Computed values

Task: estimate the MACE-MPA-0 (machine-learned potential) result for CdZnIn4O8 [F-43m] (+0.75% uniaxial strain along [001]).
Answer: elastic strain energy 0.245 meV atom⁻¹ and σ_uniaxial (tensile > 0) 0.755 GPa

Task: estimate the PET-OMat-S (machine-learned potential) result for Li4Pt [No. 229].
Answer: E_f -0.2 eV atom⁻¹